Relaxed structures from a DFT study of CF2 adsorbed on Ge(111), with one H on each top Ge atom

They can include metastable forms and reference structures, such as a clean host or a free molecule. Learned potentials proposed many of the starting structures, and made any amorphous part.

A slab (CF2Ge54H18), relaxed in r2SCAN+rVV10 with the first 27 atoms held:
75
Lattice="11.9997 0 0 -5.9999 10.3921 0 0 0 27" pbc="T T F"
H 0 0 5
H 4 0 5
H 8 0 5
H -2 3.464 5
H 2 3.464 5
H 6 3.464 5
H -4 6.928 5
H 0 6.928 5
H 4 6.928 5
Ge 0 0 6.541
Ge 4 0 6.541
Ge 8 0 6.541
Ge -2 3.464 6.541
Ge 2 3.464 6.541
Ge 6 3.464 6.541
Ge -4 6.928 6.541
Ge 0 6.928 6.541
Ge 4 6.928 6.541
Ge 0 2.309 7.358
Ge 4 2.309 7.358
Ge 8 2.309 7.358
Ge -2 5.773 7.358
Ge 2 5.773 7.358
Ge 6 5.773 7.358
Ge -4 9.237 7.358
Ge 0 9.237 7.358
Ge 4 9.237 7.358
Ge 0.001 2.307 9.795
Ge 4.002 2.305 9.792
Ge 8.002 2.308 9.795
Ge -2 5.771 9.795
Ge 2.001 5.771 9.795
Ge 6.004 5.772 9.796
Ge -3.997 9.237 9.793
Ge -0.001 9.237 9.792
Ge 4.003 9.237 9.796
Ge 2.003 1.152 10.612
Ge 6.004 1.152 10.61
Ge 10.003 1.152 10.616
Ge 0.002 4.615 10.61
Ge 4.004 4.612 10.605
Ge 8.003 4.616 10.616
Ge -1.997 8.08 10.611
Ge 2 8.082 10.604
Ge 6.006 8.082 10.612
Ge 6.005 1.152 13.048
Ge 0.001 4.614 13.049
Ge 4.006 4.599 13.043
Ge 1.991 8.089 13.043
Ge 2.002 1.146 13.051
Ge 10.005 1.149 13.058
Ge 8.003 4.617 13.058
Ge -2.001 8.08 13.051
Ge 6.015 8.085 13.054
Ge 8.004 0 13.841
Ge -1.996 3.459 13.837
Ge 2.002 3.456 13.83
Ge 6.009 3.456 13.841
Ge -3.993 6.923 13.847
Ge 0 6.923 13.829
Ge 4 6.921 13.777
Ge -5.995 10.39 13.847
Ge -1.992 10.389 13.833
H 0.021 0.003 15.386
H 6.004 3.445 15.381
H -1.987 3.461 15.379
H 2.008 3.46 15.373
H -3.978 6.93 15.386
H 0.009 6.922 15.372
H -1.989 10.388 15.374
H 1.994 10.39 15.38
C 4.03 6.934 15.79
F 5.174 6.32 16.236
F 4.066 8.229 16.241
H 3.179 6.438 16.268

A slab (CF2Ge54H18), relaxed in r2SCAN+rVV10 with the first 27 atoms held:
75
Lattice="11.9997 0 0 -5.9999 10.3921 0 0 0 27" pbc="T T F"
H 0 0 5
H 4 0 5
H 8 0 5
H -2 3.464 5
H 2 3.464 5
H 6 3.464 5
H -4 6.928 5
H 0 6.928 5
H 4 6.928 5
Ge 0 0 6.541
Ge 4 0 6.541
Ge 8 0 6.541
Ge -2 3.464 6.541
Ge 2 3.464 6.541
Ge 6 3.464 6.541
Ge -4 6.928 6.541
Ge 0 6.928 6.541
Ge 4 6.928 6.541
Ge 0 2.309 7.358
Ge 4 2.309 7.358
Ge 8 2.309 7.358
Ge -2 5.773 7.358
Ge 2 5.773 7.358
Ge 6 5.773 7.358
Ge -4 9.237 7.358
Ge 0 9.237 7.358
Ge 4 9.237 7.358
Ge 0.002 2.309 9.794
Ge 4.003 2.307 9.795
Ge 8.002 2.307 9.794
Ge -1.997 5.771 9.794
Ge 2.002 5.77 9.799
Ge 6.001 5.769 9.797
Ge -3.995 9.239 9.79
Ge -0.001 9.237 9.792
Ge 3.999 9.236 9.796
Ge 2.003 1.154 10.609
Ge 6.004 1.151 10.61
Ge 10.003 1.153 10.612
Ge 0.003 4.616 10.616
Ge 4.004 4.615 10.622
Ge 8.005 4.616 10.611
Ge -1.998 8.08 10.606
Ge 2.001 8.079 10.612
Ge 6.005 8.081 10.6
Ge 6.004 1.15 13.048
Ge 2.007 1.155 13.047
Ge 8.006 4.613 13.049
Ge -1.996 8.082 13.041
Ge 6.022 8.089 13.044
Ge 10.004 1.151 13.051
Ge 0.005 4.615 13.057
Ge 4.007 4.605 13.076
Ge 1.991 8.081 13.061
Ge 0.009 0.002 13.832
Ge -1.994 3.459 13.836
Ge 1.999 3.455 13.848
Ge 6.017 3.452 13.843
Ge -3.988 6.921 13.831
Ge -0.009 6.923 13.841
Ge 4.015 6.934 13.793
Ge -1.995 10.388 13.83
Ge 2.005 10.391 13.837
H 8.005 0 15.378
H 1.986 3.422 15.386
H 6.045 3.429 15.381
H -1.996 3.456 15.377
H -3.987 6.926 15.372
H -0.045 6.937 15.378
H -5.986 10.384 15.373
H -1.993 10.383 15.371
H 4.049 6.991 15.638
F 4.161 5.114 16.595
F 2.326 6.194 16.554
C 3.652 6.35 16.633

A slab (CF2Ge54H18), relaxed in r2SCAN+rVV10 with the first 27 atoms held:
75
Lattice="11.9997 0 0 -5.9999 10.3921 0 0 0 27" pbc="T T F"
H 0 0 5
H 4 0 5
H 8 0 5
H -2 3.464 5
H 2 3.464 5
H 6 3.464 5
H -4 6.928 5
H 0 6.928 5
H 4 6.928 5
Ge 0 0 6.541
Ge 4 0 6.541
Ge 8 0 6.541
Ge -2 3.464 6.541
Ge 2 3.464 6.541
Ge 6 3.464 6.541
Ge -4 6.928 6.541
Ge 0 6.928 6.541
Ge 4 6.928 6.541
Ge 0 2.309 7.358
Ge 4 2.309 7.358
Ge 8 2.309 7.358
Ge -2 5.773 7.358
Ge 2 5.773 7.358
Ge 6 5.773 7.358
Ge -4 9.237 7.358
Ge 0 9.237 7.358
Ge 4 9.237 7.358
Ge 0.004 2.308 9.794
Ge 4.003 2.305 9.793
Ge 8.003 2.307 9.794
Ge -1.995 5.77 9.795
Ge 2.003 5.773 9.799
Ge 6.003 5.768 9.796
Ge -3.991 9.236 9.79
Ge 0.004 9.236 9.795
Ge 4.001 9.236 9.797
Ge 2.005 1.15 10.607
Ge 6.005 1.152 10.61
Ge 10.006 1.153 10.611
Ge 0.006 4.615 10.616
Ge 4.003 4.614 10.613
Ge 8.006 4.615 10.612
Ge -1.993 8.079 10.61
Ge 2.005 8.08 10.623
Ge 6.008 8.08 10.599
Ge 2.01 1.148 13.043
Ge 6.007 1.15 13.049
Ge 10.006 1.151 13.049
Ge -1.986 8.078 13.048
Ge 6.026 8.088 13.042
Ge 0.008 4.613 13.057
Ge 4.004 4.602 13.062
Ge 8.008 4.614 13.052
Ge 2.001 8.084 13.077
Ge 0.01 0.001 13.831
Ge 8.008 0.006 13.844
Ge 2.002 3.448 13.842
Ge -1.991 3.458 13.836
Ge 6.013 3.456 13.837
Ge -3.982 6.922 13.833
Ge 0.003 6.918 13.849
Ge 4.025 6.925 13.794
Ge -1.991 10.386 13.831
H 8.005 0.036 15.382
H 1.997 3.406 15.379
H -1.992 3.454 15.377
H 6.017 3.451 15.379
H -3.986 6.927 15.374
H -0.024 6.917 15.387
H -5.984 10.384 15.372
H -1.991 10.386 15.373
H 4.111 6.926 15.652
F 2.58 5.812 16.57
C 3.36 6.896 16.639
F 2.529 7.942 16.604

A slab (CF2Ge54H18), relaxed in r2SCAN+rVV10 with the first 27 atoms held:
75
Lattice="11.9997 0 0 -5.9999 10.3921 0 0 0 27" pbc="T T F"
H 0 0 5
H 4 0 5
H 8 0 5
H -2 3.464 5
H 2 3.464 5
H 6 3.464 5
H -4 6.928 5
H 0 6.928 5
H 4 6.928 5
Ge 0 0 6.541
Ge 4 0 6.541
Ge 8 0 6.541
Ge -2 3.464 6.541
Ge 2 3.464 6.541
Ge 6 3.464 6.541
Ge -4 6.928 6.541
Ge 0 6.928 6.541
Ge 4 6.928 6.541
Ge 0 2.309 7.358
Ge 4 2.309 7.358
Ge 8 2.309 7.358
Ge -2 5.773 7.358
Ge 2 5.773 7.358
Ge 6 5.773 7.358
Ge -4 9.237 7.358
Ge 0 9.237 7.358
Ge 4 9.237 7.358
Ge 0.003 2.305 9.792
Ge 4.002 2.307 9.793
Ge 8.002 2.308 9.793
Ge -1.998 5.771 9.793
Ge 2.003 5.777 9.797
Ge 6.002 5.772 9.793
Ge -3.999 9.237 9.792
Ge 0.008 9.233 9.797
Ge 3.997 9.233 9.797
Ge 2.004 1.152 10.612
Ge 6.003 1.152 10.607
Ge 10.004 1.151 10.607
Ge 0.005 4.615 10.603
Ge 4.003 4.616 10.607
Ge 8.003 4.616 10.61
Ge -1.997 8.082 10.603
Ge 2.004 8.08 10.642
Ge 6.003 8.081 10.607
Ge 6.007 1.152 13.044
Ge 10.005 1.151 13.044
Ge 0.005 4.607 13.04
Ge 4.007 4.616 13.045
Ge -2.002 8.083 13.04
Ge 6.005 8.079 13.045
Ge 2.005 1.151 13.053
Ge 8.005 4.615 13.05
Ge 2.011 8.082 13.098
Ge 8.007 0.011 13.846
Ge -1.993 3.458 13.828
Ge 2.009 3.462 13.83
Ge 6.005 3.459 13.829
Ge -3.995 6.925 13.829
Ge -0.008 6.915 13.817
Ge 4.02 6.916 13.846
Ge -5.995 10.387 13.831
Ge -1.99 10.389 13.831
H 8.012 0.07 15.383
H -1.985 3.457 15.37
H 2.007 3.468 15.373
H 6.006 3.456 15.372
H -3.989 6.928 15.371
H -0.068 6.876 15.362
H 4.075 6.886 15.383
H -1.984 10.38 15.373
H 6.003 10.384 15.373
C 1.642 7.872 16.812
F 1.818 6.779 17.507
F 0.775 8.566 17.501

A slab (CF2Ge54H18), relaxed in r2SCAN+rVV10 with the first 27 atoms held:
75
Lattice="11.9997 0 0 -5.9999 10.3921 0 0 0 27" pbc="T T F"
H 0 0 5
H 4 0 5
H 8 0 5
H -2 3.464 5
H 2 3.464 5
H 6 3.464 5
H -4 6.928 5
H 0 6.928 5
H 4 6.928 5
Ge 0 0 6.541
Ge 4 0 6.541
Ge 8 0 6.541
Ge -2 3.464 6.541
Ge 2 3.464 6.541
Ge 6 3.464 6.541
Ge -4 6.928 6.541
Ge 0 6.928 6.541
Ge 4 6.928 6.541
Ge 0 2.309 7.358
Ge 4 2.309 7.358
Ge 8 2.309 7.358
Ge -2 5.773 7.358
Ge 2 5.773 7.358
Ge 6 5.773 7.358
Ge -4 9.237 7.358
Ge 0 9.237 7.358
Ge 4 9.237 7.358
Ge 0.002 2.307 9.794
Ge 4.003 2.305 9.792
Ge 8.003 2.308 9.795
Ge -1.999 5.771 9.795
Ge 2.002 5.77 9.794
Ge 6.003 5.773 9.796
Ge -3.997 9.236 9.794
Ge -0.001 9.237 9.792
Ge 4.004 9.237 9.795
Ge 2.004 1.153 10.611
Ge 6.005 1.152 10.611
Ge 10.004 1.152 10.616
Ge 0.003 4.615 10.61
Ge 4.005 4.613 10.606
Ge 8.003 4.616 10.615
Ge -1.997 8.079 10.613
Ge 2.001 8.082 10.601
Ge 6.006 8.082 10.614
Ge 2.004 1.147 13.049
Ge 6.006 1.153 13.049
Ge 0.003 4.613 13.049
Ge 4.007 4.599 13.045
Ge 1.993 8.089 13.039
Ge 10.007 1.15 13.057
Ge 8.004 4.616 13.056
Ge -2 8.081 13.054
Ge 6.016 8.086 13.056
Ge 0.008 0 13.847
Ge 8.005 0 13.839
Ge -1.995 3.46 13.837
Ge 2.003 3.456 13.831
Ge 6.01 3.457 13.843
Ge -3.992 6.921 13.848
Ge 0.003 6.923 13.829
Ge 4 6.922 13.776
Ge -1.992 10.39 13.834
H 0.027 0.011 15.385
H 6.008 3.444 15.382
H -1.987 3.461 15.378
H 2.009 3.459 15.374
H -3.981 6.925 15.387
H 0.016 6.921 15.372
H -1.99 10.391 15.375
H 1.999 10.383 15.379
C 4.021 6.937 15.79
F 5.075 6.186 16.247
F 4.216 8.219 16.239
H 3.11 6.553 16.261
